Relaxed structures from a DFT study of Ca at the Σ3 (111)[1-10] symmetric tilt grain boundary in bcc Mo

They can include metastable forms and reference structures, such as a clean host or a free molecule. Learned potentials proposed many of the starting structures, and made any amorphous part.

A slab (1 Ca and 119 Mo atoms), relaxed in r2SCAN with the first 20 atoms held:
120
Lattice="8.9117 0 0 4.4559 7.7178 0 0 0 39.11" pbc="T T F"
Mo 5.629 3.098 18.113
Mo 10.085 3.098 18.113
Mo 7.857 6.957 18.113
Mo 12.313 6.957 18.113
Mo 1.177 0.522 18.783
Mo 5.633 0.522 18.783
Mo 3.405 4.381 18.783
Mo 7.861 4.381 18.783
Mo 3.335 1.945 20.019
Mo 7.791 1.945 20.019
Mo 5.563 5.804 20.019
Mo 10.019 5.804 20.019
Mo 1.04 0.786 21.205
Mo 5.496 0.786 21.205
Mo 3.268 4.644 21.205
Mo 7.724 4.644 21.205
Mo 5.498 3.351 21.928
Mo 9.954 3.351 21.928
Mo 7.726 7.21 21.928
Mo 12.182 7.21 21.928
Ca 3.403 1.804 5.598
Mo 7.86 1.77 6.492
Mo 5.602 5.677 6.494
Mo 10.117 5.677 6.495
Mo 12.316 6.953 7.227
Mo 5.707 3.133 7.279
Mo 10.014 3.133 7.279
Mo 7.86 6.864 7.278
Mo 1.216 0.541 7.981
Mo 5.592 0.541 7.981
Mo 3.404 4.333 7.98
Mo 7.86 4.377 8.037
Mo 3.405 1.804 8.864
Mo 7.86 1.769 8.954
Mo 5.601 5.681 8.955
Mo 10.12 5.681 8.955
Mo 5.641 3.095 9.864
Mo 10.081 3.094 9.864
Mo 7.861 6.941 9.863
Mo 12.317 6.949 9.85
Mo 1.184 0.521 10.784
Mo 5.626 0.521 10.784
Mo 3.405 4.369 10.785
Mo 7.861 4.377 10.791
Mo 3.405 1.804 11.659
Mo 7.861 1.798 11.702
Mo 5.626 5.668 11.702
Mo 10.095 5.668 11.702
Mo 5.634 3.089 12.61
Mo 10.089 3.088 12.61
Mo 7.861 6.947 12.61
Mo 12.317 6.948 12.606
Mo 1.189 0.522 13.511
Mo 5.623 0.522 13.511
Mo 3.406 4.362 13.511
Mo 7.862 4.374 13.511
Mo 3.406 1.8 14.429
Mo 7.862 1.798 14.423
Mo 5.633 5.66 14.423
Mo 10.092 5.66 14.423
Mo 5.636 3.089 15.326
Mo 10.089 3.089 15.326
Mo 7.862 6.945 15.324
Mo 12.318 6.947 15.32
Mo 1.174 0.522 16.221
Mo 5.633 0.522 16.221
Mo 3.404 4.384 16.22
Mo 7.86 4.382 16.22
Mo 3.407 1.8 17.149
Mo 7.863 1.799 17.156
Mo 5.633 5.661 17.156
Mo 10.092 5.661 17.156
Mo 3.266 2.073 22.867
Mo 7.722 2.073 22.866
Mo 5.494 5.931 22.866
Mo 9.95 5.932 22.866
Mo 1.042 0.781 23.799
Mo 5.498 0.781 23.799
Mo 3.27 4.64 23.8
Mo 7.726 4.64 23.8
Mo 5.494 3.358 24.685
Mo 9.95 3.358 24.684
Mo 7.722 7.217 24.685
Mo 12.178 7.217 24.684
Mo 3.266 2.069 25.587
Mo 7.722 2.069 25.587
Mo 5.494 5.928 25.587
Mo 9.95 5.928 25.587
Mo 1.039 0.781 26.494
Mo 5.495 0.781 26.494
Mo 3.267 4.64 26.494
Mo 7.723 4.64 26.494
Mo 5.495 3.355 27.411
Mo 9.951 3.355 27.411
Mo 7.723 7.214 27.411
Mo 12.179 7.214 27.411
Mo 3.267 2.069 28.325
Mo 7.723 2.069 28.325
Mo 5.495 5.928 28.325
Mo 9.95 5.928 28.325
Mo 1.039 0.78 29.26
Mo 5.495 0.78 29.26
Mo 3.267 4.639 29.26
Mo 7.723 4.639 29.26
Mo 5.495 3.353 30.153
Mo 9.951 3.353 30.153
Mo 7.723 7.212 30.153
Mo 12.179 7.212 30.153
Mo 3.267 2.063 31.159
Mo 7.723 2.063 31.159
Mo 5.495 5.922 31.159
Mo 9.951 5.922 31.159
Mo 1.039 0.779 31.882
Mo 5.495 0.779 31.882
Mo 3.267 4.638 31.882
Mo 7.723 4.638 31.882
Mo 5.495 3.346 32.606
Mo 9.951 3.346 32.606
Mo 7.723 7.205 32.606
Mo 12.179 7.205 32.606

A slab (1 Ca and 120 Mo atoms), relaxed in r2SCAN with the first 20 atoms held:
121
Lattice="8.9117 0 0 4.4559 7.7178 0 0 0 39.11" pbc="T T F"
Mo 5.629 3.098 18.113
Mo 10.085 3.098 18.113
Mo 7.857 6.957 18.113
Mo 12.313 6.957 18.113
Mo 1.177 0.522 18.783
Mo 5.633 0.522 18.783
Mo 3.405 4.381 18.783
Mo 7.861 4.381 18.783
Mo 3.335 1.945 20.019
Mo 7.791 1.945 20.019
Mo 5.563 5.804 20.019
Mo 10.019 5.804 20.019
Mo 1.04 0.786 21.205
Mo 5.496 0.786 21.205
Mo 3.268 4.644 21.205
Mo 7.724 4.644 21.205
Mo 5.498 3.351 21.928
Mo 9.954 3.351 21.928
Mo 7.726 7.21 21.928
Mo 12.182 7.21 21.928
Ca 3.405 4.377 4.837
Mo 3.405 1.719 6.503
Mo 7.861 1.801 6.467
Mo 5.705 5.704 6.502
Mo 10.014 5.703 6.502
Mo 5.616 3.102 7.183
Mo 10.106 3.101 7.183
Mo 12.316 6.931 7.183
Mo 7.861 6.951 7.274
Mo 1.155 0.529 7.958
Mo 5.655 0.529 7.959
Mo 7.861 4.35 7.959
Mo 3.405 4.377 7.984
Mo 7.861 1.805 8.935
Mo 3.405 1.814 8.959
Mo 5.626 5.66 8.959
Mo 10.096 5.66 8.958
Mo 5.643 3.085 9.862
Mo 10.079 3.084 9.862
Mo 7.861 6.95 9.878
Mo 12.317 6.962 9.862
Mo 1.174 0.521 10.793
Mo 5.636 0.521 10.793
Mo 3.405 4.379 10.782
Mo 7.861 4.376 10.793
Mo 3.405 1.809 11.698
Mo 7.861 1.807 11.7
Mo 5.63 5.664 11.697
Mo 10.092 5.663 11.696
Mo 5.632 3.091 12.607
Mo 10.091 3.091 12.607
Mo 7.862 6.949 12.62
Mo 12.317 6.947 12.607
Mo 1.178 0.516 13.517
Mo 5.633 0.516 13.517
Mo 3.406 4.376 13.519
Mo 7.862 4.376 13.517
Mo 3.406 1.802 14.421
Mo 7.862 1.801 14.419
Mo 5.633 5.66 14.421
Mo 10.091 5.66 14.421
Mo 5.635 3.089 15.33
Mo 10.09 3.089 15.33
Mo 7.862 6.949 15.328
Mo 12.318 6.949 15.33
Mo 1.176 0.524 16.221
Mo 5.631 0.524 16.221
Mo 3.404 4.383 16.221
Mo 7.859 4.383 16.221
Mo 3.407 1.802 17.16
Mo 7.863 1.802 17.162
Mo 5.635 5.66 17.16
Mo 10.091 5.66 17.16
Mo 3.266 2.073 22.866
Mo 7.722 2.073 22.865
Mo 5.494 5.932 22.865
Mo 9.95 5.932 22.865
Mo 1.042 0.782 23.8
Mo 5.498 0.782 23.8
Mo 3.27 4.641 23.8
Mo 7.725 4.641 23.8
Mo 5.494 3.359 24.684
Mo 9.949 3.359 24.684
Mo 7.722 7.218 24.684
Mo 12.178 7.218 24.684
Mo 3.266 2.07 25.587
Mo 7.722 2.071 25.587
Mo 5.494 5.929 25.587
Mo 9.95 5.929 25.587
Mo 1.039 0.783 26.494
Mo 5.495 0.783 26.494
Mo 3.267 4.642 26.494
Mo 7.723 4.642 26.494
Mo 5.495 3.357 27.411
Mo 9.951 3.357 27.411
Mo 7.723 7.216 27.411
Mo 12.179 7.216 27.411
Mo 3.267 2.071 28.324
Mo 7.723 2.071 28.324
Mo 5.495 5.93 28.324
Mo 9.95 5.93 28.324
Mo 1.039 0.782 29.259
Mo 5.495 0.782 29.259
Mo 3.267 4.641 29.259
Mo 7.723 4.641 29.259
Mo 5.495 3.355 30.152
Mo 9.951 3.355 30.152
Mo 7.723 7.214 30.152
Mo 12.179 7.214 30.152
Mo 3.267 2.066 31.159
Mo 7.723 2.066 31.159
Mo 5.495 5.925 31.159
Mo 9.951 5.925 31.159
Mo 1.039 0.782 31.882
Mo 5.495 0.782 31.882
Mo 3.267 4.641 31.882
Mo 7.723 4.641 31.882
Mo 5.495 3.349 32.606
Mo 9.951 3.349 32.606
Mo 7.723 7.208 32.606
Mo 12.179 7.208 32.606

A slab (1 Ca and 119 Mo atoms), relaxed in r2SCAN with the first 20 atoms held:
120
Lattice="8.9117 0 0 4.4559 7.7178 0 0 0 39.11" pbc="T T F"
Mo 5.629 3.098 18.113
Mo 10.085 3.098 18.113
Mo 7.857 6.957 18.113
Mo 12.313 6.957 18.113
Mo 1.177 0.522 18.783
Mo 5.633 0.522 18.783
Mo 3.405 4.381 18.783
Mo 7.861 4.381 18.783
Mo 3.335 1.945 20.019
Mo 7.791 1.945 20.019
Mo 5.563 5.804 20.019
Mo 10.019 5.804 20.019
Mo 1.04 0.786 21.205
Mo 5.496 0.786 21.205
Mo 3.268 4.644 21.205
Mo 7.724 4.644 21.205
Mo 5.498 3.351 21.928
Mo 9.954 3.351 21.928
Mo 7.726 7.21 21.928
Mo 12.182 7.21 21.928
Mo 7.861 1.746 6.504
Mo 5.583 5.688 6.506
Mo 10.138 5.688 6.506
Mo 12.317 6.952 7.244
Mo 5.683 3.117 7.275
Mo 10.038 3.117 7.275
Mo 7.861 6.892 7.272
Mo 1.198 0.528 8.038
Mo 5.612 0.528 8.037
Mo 3.405 4.357 8.037
Mo 7.861 4.378 8.024
Mo 3.405 1.804 8.82
Mo 7.861 1.774 8.952
Mo 5.608 5.677 8.953
Mo 10.115 5.677 8.953
Mo 5.644 3.095 9.844
Mo 10.078 3.095 9.844
Mo 7.861 6.937 9.843
Mo 12.317 6.949 9.879
Mo 1.19 0.525 10.778
Mo 5.62 0.525 10.778
Mo 3.405 4.361 10.778
Mo 7.861 4.377 10.78
Mo 3.405 1.803 11.656
Mo 7.861 1.805 11.705
Mo 5.633 5.663 11.705
Mo 10.089 5.663 11.705
Mo 5.634 3.089 12.613
Mo 10.089 3.088 12.613
Mo 7.862 6.947 12.613
Mo 12.318 6.947 12.605
Mo 1.189 0.521 13.513
Mo 5.622 0.521 13.513
Mo 3.406 4.361 13.513
Mo 7.862 4.374 13.514
Mo 3.406 1.8 14.429
Mo 7.862 1.796 14.423
Mo 5.632 5.66 14.423
Mo 10.093 5.66 14.423
Mo 5.636 3.089 15.327
Mo 10.089 3.089 15.327
Mo 7.863 6.944 15.326
Mo 12.319 6.946 15.324
Mo 1.174 0.522 16.219
Mo 5.633 0.522 16.219
Mo 3.404 4.384 16.218
Mo 7.86 4.381 16.218
Mo 3.407 1.8 17.149
Mo 7.863 1.8 17.156
Mo 5.634 5.661 17.156
Mo 10.091 5.661 17.156
Mo 3.266 2.072 22.869
Mo 7.722 2.072 22.869
Mo 5.494 5.932 22.869
Mo 9.95 5.932 22.869
Mo 1.041 0.78 23.796
Mo 5.498 0.78 23.796
Mo 3.27 4.641 23.796
Mo 7.725 4.641 23.798
Mo 5.493 3.358 24.69
Mo 9.95 3.358 24.69
Mo 7.721 7.218 24.691
Mo 12.177 7.218 24.694
Mo 3.266 2.069 25.584
Mo 7.722 2.071 25.588
Mo 5.494 5.928 25.587
Mo 9.95 5.928 25.587
Mo 1.04 0.783 26.508
Mo 5.493 0.783 26.508
Mo 3.267 4.639 26.508
Mo 7.723 4.641 26.494
Mo 5.491 3.354 27.413
Mo 9.954 3.354 27.413
Mo 7.723 7.218 27.412
Mo 12.179 7.215 27.41
Mo 3.267 2.07 28.337
Mo 7.722 2.067 28.327
Mo 5.491 5.931 28.326
Mo 9.954 5.931 28.326
Mo 1.03 0.775 29.25
Mo 5.504 0.775 29.25
Mo 7.723 4.64 29.232
Mo 3.267 4.651 29.25
Mo 5.486 3.349 30.157
Mo 9.959 3.349 30.157
Mo 7.723 7.223 30.158
Mo 12.178 7.213 30.179
Mo 7.723 2.038 31.145
Mo 3.267 2.065 31.129
Mo 5.473 5.935 31.145
Mo 9.973 5.935 31.145
Mo 7.722 4.64 31.836
Mo 1.054 0.789 31.934
Mo 5.479 0.789 31.934
Mo 3.267 4.622 31.934
Mo 5.571 3.393 32.616
Mo 9.874 3.393 32.615
Mo 7.723 7.122 32.616
Mo 12.178 7.207 32.653
Ca 3.267 2.066 34.273

A slab (120 Mo atoms), relaxed in r2SCAN with the first 20 atoms held:
120
Lattice="8.9117 0 0 4.4559 7.7178 0 0 0 39.11" pbc="T T F"
Mo 5.629 3.098 18.113
Mo 10.085 3.098 18.113
Mo 7.857 6.957 18.113
Mo 12.313 6.957 18.113
Mo 1.177 0.522 18.783
Mo 5.633 0.522 18.783
Mo 3.405 4.381 18.783
Mo 7.861 4.381 18.783
Mo 3.335 1.945 20.019
Mo 7.791 1.945 20.019
Mo 5.563 5.804 20.019
Mo 10.019 5.804 20.019
Mo 1.04 0.786 21.205
Mo 5.496 0.786 21.205
Mo 3.268 4.644 21.205
Mo 7.724 4.644 21.205
Mo 5.498 3.351 21.928
Mo 9.954 3.351 21.928
Mo 7.726 7.21 21.928
Mo 12.182 7.21 21.928
Mo 7.861 1.746 6.504
Mo 5.584 5.688 6.506
Mo 10.138 5.688 6.506
Mo 12.317 6.952 7.244
Mo 5.683 3.117 7.275
Mo 10.039 3.117 7.276
Mo 7.861 6.893 7.272
Mo 1.199 0.528 8.038
Mo 5.612 0.528 8.037
Mo 3.405 4.358 8.037
Mo 7.861 4.379 8.024
Mo 3.405 1.805 8.82
Mo 7.861 1.775 8.952
Mo 5.608 5.677 8.953
Mo 10.115 5.677 8.953
Mo 5.644 3.096 9.844
Mo 10.078 3.096 9.844
Mo 7.861 6.937 9.843
Mo 12.317 6.949 9.879
Mo 1.191 0.525 10.778
Mo 5.62 0.525 10.778
Mo 3.406 4.361 10.778
Mo 7.862 4.377 10.78
Mo 3.406 1.803 11.656
Mo 7.861 1.805 11.706
Mo 5.633 5.663 11.706
Mo 10.089 5.663 11.706
Mo 5.635 3.089 12.613
Mo 10.089 3.088 12.613
Mo 7.862 6.947 12.613
Mo 12.318 6.947 12.606
Mo 1.19 0.522 13.513
Mo 5.622 0.521 13.513
Mo 3.406 4.361 13.513
Mo 7.862 4.374 13.514
Mo 3.407 1.8 14.429
Mo 7.862 1.796 14.423
Mo 5.632 5.66 14.423
Mo 10.092 5.66 14.423
Mo 5.636 3.089 15.327
Mo 10.089 3.089 15.327
Mo 7.863 6.944 15.326
Mo 12.319 6.946 15.324
Mo 1.174 0.522 16.219
Mo 5.633 0.522 16.219
Mo 3.404 4.384 16.218
Mo 7.86 4.381 16.218
Mo 3.407 1.8 17.151
Mo 7.863 1.799 17.156
Mo 5.633 5.661 17.157
Mo 10.092 5.661 17.157
Mo 3.266 2.074 22.86
Mo 7.722 2.074 22.867
Mo 5.495 5.931 22.867
Mo 9.948 5.931 22.867
Mo 1.044 0.783 23.798
Mo 5.495 0.783 23.798
Mo 3.27 4.638 23.798
Mo 7.726 4.639 23.797
Mo 5.492 3.357 24.689
Mo 9.951 3.357 24.689
Mo 7.722 7.219 24.689
Mo 12.178 7.216 24.681
Mo 3.266 2.071 25.594
Mo 7.722 2.071 25.586
Mo 5.496 5.928 25.585
Mo 9.948 5.928 25.586
Mo 1.027 0.775 26.5
Mo 5.507 0.775 26.5
Mo 7.723 4.641 26.501
Mo 3.267 4.655 26.5
Mo 5.495 3.357 27.412
Mo 9.951 3.357 27.412
Mo 7.723 7.213 27.411
Mo 12.179 7.215 27.405
Mo 3.267 2.069 28.282
Mo 7.722 2.075 28.337
Mo 5.499 5.926 28.337
Mo 9.946 5.926 28.337
Mo 1.028 0.776 29.249
Mo 5.506 0.776 29.248
Mo 7.723 4.641 29.255
Mo 3.267 4.655 29.251
Mo 5.476 3.344 30.166
Mo 9.969 3.344 30.166
Mo 7.723 7.234 30.165
Mo 12.178 7.212 30.169
Mo 3.267 2.067 31.035
Mo 7.723 2.097 31.147
Mo 5.522 5.909 31.148
Mo 9.923 5.909 31.148
Mo 1.001 0.762 31.918
Mo 5.532 0.761 31.918
Mo 7.723 4.639 31.888
Mo 3.267 4.68 31.919
Mo 5.463 3.332 32.684
Mo 9.982 3.333 32.684
Mo 7.723 7.248 32.68
Mo 12.178 7.212 32.669
Mo 3.267 2.064 33.432
